DFT results

formula & symmetry & case & functional & remark & result \\
\hline
Cu native-oxide surrogate, Cu₂O(100) with 5.6 bridging OH per square nanometer & - & reaction O-H* + MoO2Br2 → O-MoO2Br* + HBr, at a gas pressure of 10 Pa, in a 1.43 nm² simulation cell & transition-state theory on rev-vdW-DF2//r2SCAN+rVV10 & this method missed its lab check on sticking probabilities; an electron probably moves on adsorption; its electronic state is in doubt; the path was followed in a higher electronic state & log10(r_net / s⁻¹) per site at 150 °C, competing reactions neglected 2.9; log10(r_net / s⁻¹) per site at 250 °C, competing reactions neglected 2.2; log10(r_net / s⁻¹) per site at 350 °C, competing reactions neglected 1.7; log10(r_net / s⁻¹) per site at 450 °C, competing reactions neglected 1.4 \\
Cu(111) (bare) versus SiOCH, represented by methylated amorphous SiO₂ with 2.8 Si–CH₃ and 1.4 OH per nm² & - & initial uptake of RuO4 with no inhibitor, 10 Pa precursor partial pressure & transition-state theory on r2SCAN+rVV10 (no better than guessing on published processes) & this method missed its lab check on sticking probabilities; first steps on ideal surfaces, not a film's selectivity; one patch of a glass that a learned potential made; the slab may have a lower form; this approach missed its lab check on selectivity; uptake on Cu(111) may be too high; uptake on SiOCH may be too low & lg of the substrate-to-substrate uptake rate ratio, Cu(111) divided by SiOCH, T = 150 °C 13.2; lg of the substrate-to-substrate uptake rate ratio, Cu(111) divided by SiOCH, T = 250 °C 11.5; lg of the substrate-to-substrate uptake rate ratio, Cu(111) divided by SiOCH, T = 350 °C 10.2 \\
gas-phase reaction V(OH)4 → V(OH)3 + OH & - & - & a collision-limit estimate on r2SCAN-D4//PBE0-D3(BJ) & not checked against measurements & log10 of an upper bound on the high-pressure rate constant in s⁻¹ at 200 °C -25.8; log10 of an upper bound on the high-pressure rate constant in s⁻¹ at 300 °C -18.0; log10 of an upper bound on the high-pressure rate constant in s⁻¹ at 400 °C -12.5 \\
clean Pt(111) surface & - & one impact of a neutral 6.8 eV Xe atom, polar angle of incidence 45°, impact parameters of 1.17 Å and 1.94 Å with respect to two first-layer Pt atoms, surface temperature 0 K, evaluated when the force on the projectile peaks & r2SCAN molecular dynamics & one trajectory, not a mean & net force on the projectile 11.5 eV/Å; separation between the projectile and its nearest Pt neighbour 2.17 Å; depth of the projectile relative to the highest host atom (positive below, negative above) -1.87 Å; projectile KE 2.84 eV \\
amorphous Al₂O₃ with 7.2×10¹⁴ OH/cm² & - & reaction [C2H5O]* + MoF6 → F* + [C2H5O]MoF5 at a full inhibitor layer of ethanol (bound by EtOH + OH* → C2H5O* + H2O; 5.4 per nm²), in-plane cell area 1.11 nm² & rev-vdW-DF2//r2SCAN+rVV10 & not checked against measurements; a higher saddle may lie on the way; from a constrained structure, not a true saddle; one patch of a glass that a learned potential made; the slab has a lower form & energy of the transition state with respect to the separated reactants -0.18 eV; transition-state energy relative to the adsorbed state 0.14 eV \\
a-InGaZnO (In:Ga:Zn = 3:1:1) & - & O atom (bonded to 3 In and 1 Ga; 2.98 Å from the defect) at an O vacancy (charge 0; the missing O was bonded to 3 In; nearest metals In at 1.7 Å, In at 1.8 Å, In at 2.2 Å, In at 3.2 Å and Ga at 3.6 Å) & LAK on r2SCAN geometries & such values missed their lab check; a learned potential made the glass & ¹⁷O NMR quadrupolar coupling parameter C_Q -2.54 MHz \\
zinc-blende GaAs & F-43m & N on As's site next to O on As's site, charge +1, atom: Ga with 1 N at 1.97 Å and 2 As at 2.45 Å, 2.0 Å from the defect & DFT-r2SCAN & - & ground-state Bader charge of Ga 0.88 e; Bader charge difference Δq of Ga (defective minus pristine crystal) 0.21 e \\
polar orthorhombic (Pca21) ZrO2 with Te on 6.25% of the cation sites & - & stress-free, one quasi-random Zr30Te2O64 cell, single domain, axis 1 the long one and 3 along the polarization as counted from fluorite & DFT-PBEsol & not checked against measurements & stiffness coefficient C11 349 GPa; stiffness coefficient C22 356 GPa; stiffness coefficient C33 348 GPa; stiffness coefficient C23 122 GPa; stiffness coefficient C13 111 GPa; stiffness coefficient C12 143 GPa \\
Si₀.₅Ge₀.₅(100)(2×1) at 1 ML H coverage (one H on each dimer atom) & - & reaction Ru(tmm)(CO)3 → Ru(tmm)(CO)2* + CO (Ru(tmm)(CO)3 = tricarbonyl(trimethylenemethane)ruthenium), in-plane cell area 1.22 nm² & optB88-vdW//r2SCAN+rVV10 & not checked against measurements; one random arrangement of the alloy & energy of the adsorbed products relative to the separated reactants 0.21 eV; energy of the separated products relative to the separated reactants 0.41 eV; gaseous product desorption energy 0.20 eV \\
Mo(110), with half a layer of O in threefold hollows (2×1) & - & N atom (bonded to H and 2 C, and to Mo of the surface; donating an H bond to O) of intact adsorbed HNMe2, coverage 0.89 per nm² & RPBE ΔSCF on r2SCAN+rVV10 geometries & its lab check passed, but had no case like this & EB(N 1s) (EF = 0, calibrated to one experimental line) 399.98 eV \\
reduced-density amorphous InGaZnO₄ (ρ = 5.53 g cm⁻³) & - & In atom (with a share of the trapped electrons; neighbours O at 2.22, 2.31, 2.36 and 2.43 Å; nearest metal Zn at 2.96 Å; 2.47 Å from the defect) at interstitial H (charge -1; as a hydroxyl; nearest metals Zn at 2.4 Å, In at 2.5 Å, In at 2.5 Å, In at 2.6 Å and Ga at 2.9 Å) & r2SCAN ΔSCF & not checked against measurements; a learned potential made the glass; it may ionize in a larger cell; metals trap two of the electrons, and in HSE06 such forms are almost never as stable as charge +1; without the cell's charged background, about 0.2 eV higher per unit of positive charge & XPS chemical shift ΔEb of the In 3d level relative to its mean in the defect-free film -0.91 eV \\
the reaction Ta(NH2)Cl2* → Ta(NH)Cl2* + H* on N-terminated ε-TaN(10-11) & - & - & harmonic transition-state theory on RPBE//rev-vdW-DF2 & - & log₁₀ of the forward rate constant kf (s⁻¹) at 200 °C 2.8; log₁₀ of the forward rate constant kf (s⁻¹) at 300 °C 4.6; log₁₀ of the forward rate constant kf (s⁻¹) at 400 °C 5.9; base-10 logarithm of the per-site reverse rate constant in s⁻¹ at 300 °C and unit coverages -7.9 \\